DFT results

With DFT-r2SCAN, we obtain for La_{Sr} in strontium fluoride (space group No. 139) (under -2.25% of biaxial strain in the (001) plane, 1 in 8) (remark: doubtful: it includes the strain energy of another functional's geometry) a substitution energy of 1.97 eV.

Calculations on Cl_{S} (site 3 of 5) in Zn6S5Se (space group No. 156) (1 in 20) with PBE+D3 (remark: doubtful: it includes the strain energy of another functional's geometry) yield a substitution energy of 1.87 eV.

Calculations on Cd_{Ga} (site 1 of 2) in InGa2P3 (space group No. 156) (1 in 8) with DFT-r2SCAN yield a substitution energy of 1.47 eV.

Calculations on O_{N} (site 4 of 4) in tin(IV) nitride (space group No. 159) (1 in 16) with DFT-r2SCAN yield a substitution energy of -2.34 eV.

Calculations on Te substituting for Se (site 1 of 2) in In3GaSe2S2 (space group P3m1) (1 in 8) with DFT (LDA) (remark: doubtful: it includes the strain energy of another functional's geometry) yield a substitution energy of 0.66 eV.

Calculations on Pb substituting for In (site 2 of 3) in InAlPAs (space group Pm) (1 in 6) with LAK (remark: doubtful: it includes the strain energy of another functional's geometry) yield a substitution energy of 1.90 eV.

Calculations on Hg_{Ti} (site 2 of 2) in Ti4C3 (space group No. 166) (1 in 16) with DFT-PBE (remark: doubtful: it includes the strain energy of another functional's geometry) yield a substitution energy of 3.68 eV.

Calculations on S_{P} (next to 3 Ga and 1 In) in InGaPAs (space group No. 8) (1 in 8) with DFT-PBE (remark: doubtful) yield a substitution energy of 0.06 eV.

With DFT (LDA), we obtain for Mg_{Sc} in Ge2Sc2Te5 (space group No. 164) (1 in 8) (remark: doubtful: it includes the strain energy of another functional's geometry) a substitution energy of 1.91 eV.

Calculations on Bi_{Se} in WMoS3Se (space group No. 156) (1 in 4) with DFT (LDA) (remark: doubtful: it includes the strain energy of another functional's geometry) yield a substitution energy of 2.16 eV.

Calculations on Sn substituting for Si (site 1 of 3) in Ge4Si3C (space group R3m) (1 in 12) with DFT-PBEsol yield a substitution energy of -0.93 eV.

Calculations on Sb_{Te} in a sheet of indium monotelluride (1 in 18) with DFT-PBEsol (remark: doubtful: it includes the strain energy of another functional's geometry) yield a substitution energy of 1.47 eV.

Calculations on I_{Te} (next to 2 Ag and 4 Sc) in NaAgSc2Te4 (space group No. 123) (1 in 16) with DFT (LDA) (remark: doubtful: it includes the strain energy of another functional's geometry) yield a substitution energy of -0.03 eV.

Calculations on Ta_{Ti} in ZrGa2-type TiAl2 (1 in 12) with r2SCAN+SOC (remark: doubtful: it includes the strain energy of another functional's geometry) yield a substitution energy of 0.45 eV.

With DFT-PBEsol, we obtain for Y_{Hf} in C15 HfW2 (space group No. 227) (1 in 8) a substitution energy of 1.17 eV.

Calculations on Pt substituting for Na in thenardite (Na2SO4) (space group Fddd) (1 in 8) with DFT-r2SCAN (remark: doubtful) yield a substitution energy of 6.27 eV.

Calculations on Br substituting for S in Janus SnSSe (space group P3m1) (1 in 9) with PBE+D3(BJ) yield a substitution energy of -0.16 eV.

Calculations on Ge_{Ga} (site 3 of 3) in InGa3O6 (space group No. 146) (1 in 12) with DFT-PBEsol yield a substitution energy of 1.87 eV.

Calculations on Ge_{B} (site 3 of 3) in AlBP2 (space group No. 156) (1 in 9) with SCAN (remark: doubtful: it includes the strain energy of another functional's geometry) yield a substitution energy of 0.29 eV.

Calculations on Sc_{Hf} in HfSnS4 (space group No. 156) (1 in 4) with rev-vdW-DF2 yield a substitution energy of 0.58 eV.

With DFT (LDA), we obtain for Ga substituting for Ge in GeSi5 (space group C2/m) (1 in 6) (remark: doubtful: it includes the strain energy of another functional's geometry) a substitution energy of 0.45 eV.

Calculations on Pb substituting for Hf in HfZrCN (space group R3m) (1 in 7) with DFT-PBEsol yield a substitution energy of 7.55 eV.

With DFT-r2SCAN, we obtain for P_{B} in titanium monoboride (space group No. 62) (1 in 16) a substitution energy of -0.63 eV.

With DFT-PBE, we obtain for Sb_{Si} (next to 3 Ge and 1 Si) in Ge2Si3 (space group No. 2) (1 in 18) (remark: doubtful: it includes the strain energy of another functional's geometry) a substitution energy of 1.00 eV.

Calculations on Zn substituting for Al (site 3 of 4) in Al4TeSeS2 (space group P3m1) (1 in 16) with DFT (LDA) (remark: doubtful: it includes the strain energy of another functional's geometry) yield a substitution energy of 0.60 eV.

Calculations on Bi_{Se} (site 2 of 2) in 3R-gallium(II) selenide (1 in 14) with PBE+D3(BJ) yield a substitution energy of 2.04 eV.

With DFT (LDA), we obtain for Al_{Zn} in K4ZnAsP (space group No. 160) (1 in 4) (remark: doubtful: it includes the strain energy of another functional's geometry) a substitution energy of 0.73 eV.

Calculations on S_{Se} in Cd2SeTe (space group No. 160) (1 in 7) with PET-OMAD-S (machine-learned potential) yield a substitution energy of -0.02 eV.

Calculations on P substituting for Ge in B20 RuGe (space group P213) (1 in 16) with DFT-PBE (remark: doubtful: it includes the strain energy of another functional's geometry) yield a substitution energy of -0.43 eV.

With PW91, we obtain for Bi_{Ge} in Sn2CGe (space group No. 156) (1 in 9) (remark: doubtful: it includes the strain energy of another functional's geometry) a substitution energy of 1.12 eV.

With BLYP, we obtain for Nb_{Ti} in LiLaTi2O6 (space group No. 25) (1 in 8) (remark: doubtful: it includes the strain energy of another functional's geometry) a substitution energy of 1.69 eV.

Calculations on Pd substituting for Ni in RuNi (space group R-3m) (1 in 16) with DFT (LDA) (remark: doubtful: it includes the strain energy of another functional's geometry) yield a substitution energy of 0.14 eV.